Simulation summary

## Pb3CdSeTe3 (Amm2, No. 38)
PET-OMat-S (machine-learned potential) results
softest optical mode frequency at q = 0 (negative if unstable): 25.59 cm⁻¹